DFT results

Ti4SnTe8 [R-3m, No. 166] was studied in r²SCAN+rVV10, where its resistivity times mean free path along worst axis equals 218 ×10⁻¹⁶ Ω m² and its spin polarisation of current equals 27 %.